{"compound": "Sc2InAlN4", "space_group": "P2/m", "system": "neutral Al-on-Sc antisite (site 2 of 2), 32-atom cell, from the pure elements", "method": "r2SCAN", "remark": "doubtful", "E_f [eV]": 1.62}
{"compound": "ordered TiSnTe0.5S1.5Se2", "system": "2D slab", "method": "PBE", "E_mix (reference: TiSnS2Se2 and TiSnTe2Se2 sheets of the same type) [meV per atom]": -0.010}
{"compound": "Na2Sr2CS", "space_group": "P-6", "system": "neutral Na vacancy (6-fold site), 36-atom cell, from the pure elements", "method": "PBEsol", "remark": "doubtful", "E_f [eV]": 0.04}
{"compound": "YO", "space_group": "Fm-3m", "system": "(001) surface, 9.6 Å film", "method": "SevenNet-0 (machine-learned potential)", "surface energy per unit area [J/m^2]": 0.63}
{"compound": "ordered Rb0.5K0.5AlF4", "space_group": "Cmmm", "system": "Vac_{F}^{0} defect (site 3 of 3), supercell of 24 atoms", "method": "PBEsol", "theoretical largest gap near E_F [eV]": 4.898, "theoretical HOMO-LUMO energy gap ΔE_HL [eV]": 0.791}
{"compound": "hcp Rh", "space_group": "P63/mmc", "system": "(0001) surface, 6.6 Å film", "experimental value": "Rh (Fm-3m): work function = 4.65 eV", "method": "revPBE", "work function Φ [eV]": 4.91}
{"compound": "Hf2TiSnO8", "space_group": "P2", "method": "PBE+U", "V/N [A^3/atom]": 13.9}
{"compound": "tetragonal SiS2", "space_group": "I-42d", "system": "(110) surface, 14.0 Å film", "method": "PBEsol", "theoretical VBM–CBM gap [eV]": 2.45}
{"compound": "beta-Si3N4", "system": "Vac_{N}^{0} defect (site 1 of 2), 28-atom supercell, N-rich conditions", "method": "PET-OMat-S+D3(BJ) (machine-learned potential)", "E_f [eV]": 5.19}
{"compound": "(110)-oriented LaPtGe surface", "space_group": "I4_1md", "system": "film 4.5 angstroms in thickness", "method": "PET-OMat-S (machine-learned potential)", "surface energy per unit area [J/m^2]": 0.90}
{"compound": "MgHf2N3I", "space_group": "P4/mmm", "system": "(110) surface, 4.5 Å film", "method": "PBE", "surface energy per unit area [J/m^2]": 0.40}
{"compound": "GeSiO4", "space_group": "P21/c", "system": "neutral Si vacancy, 36-atom cell", "method": "revTPSS", "remark": "doubtful: the moment doesn't fit the electron count, so bands are partly filled on this k-mesh", "M_tot per cell [Bohr magnetons]": 3.789, "highest spin moment of any atom [Bohr magnetons]": 0.428}